Computed values

[ωB97M-V//ωB97X-D3(BJ)] gaseous HfOI2, name: diiodooxohafnium: contribution of hafnium 5d atomic orbitals to the molecular orbital holding the excess electron in the relaxed anion = 59 %, contribution of hafnium 6s atomic orbitals to the molecular orbital holding the excess electron in the relaxed anion = 34 %, fraction of the relaxed anion's excess-electron orbital outside the occupied free-atom shells = 5 %, root-mean-square radius of the excess electron's orbital at the optimized anion geometry = 1.8 angstrom
[ωB97M-V//ωB97X-D3(BJ)] gaseous HfF3(NMe2), name: (dimethylamido)trifluorohafnium: contribution of hafnium 5d atomic orbitals to the molecular orbital holding the excess electron in the relaxed anion = 44 %, contribution of hafnium 6s atomic orbitals to the molecular orbital holding the excess electron in the relaxed anion = 39 %, fraction of the relaxed anion's excess-electron orbital outside the occupied free-atom shells = 10 %, root-mean-square radius of the excess electron's orbital at the optimized anion geometry = 1.9 angstrom